Formula & Space group & Functional & Voigt–Reuss–Hill shear modulus [GPa] & VRH Young's modulus [GPa] & Elastic stiffness c11 [GPa] & Elastic stiffness c12 [GPa] & Elastic stiffness c13 [GPa] & Elastic stiffness c33 [GPa] \\
\hline
strontium yttrium sulfide (Sr$_{2}$YS$_{3}$) & No. 164 & SevenNet-0 (machine-learned potential) & 29.79 & 75.39 & 93.06 & 31.67 & 38.48 & 78.57 \\